DFT results

r²SCAN run on As₂MnRbRu [I4̄m2, No. 119] finished: nearest-neighbour bond length d(Mn–As) = 2.45 Å, nearest-neighbour bond length d(Ru–As) = 2.45 Å, nearest-neighbour bond length d(Rb–As) = 3.55 Å
r²SCAN run on AuGe₃La₃ [Imm2, No. 44] finished: nearest-neighbour bond length d(Au–Ge) = 2.50 Å, shortest Ge–Ge distance = 2.63 Å, nearest-neighbour bond length d(La–Ge) = 3.17 Å, nearest-neighbour bond length d(La–Au) = 3.18 Å
r²SCAN run on Au₆GeSr₂Zn [C2/m, No. 12] finished: nearest-neighbour bond length d(Au–Zn) = 2.58 Å, nearest-neighbour bond length d(Au–Ge) = 2.61 Å, nearest-neighbour bond length d(Sr–Au) = 3.20 Å
r²SCAN run on AcFH₂ [P6₃/mmc, No. 194] finished: shortest H–H distance = 2.41 Å, nearest-neighbour bond length d(Ac–F) = 2.47 Å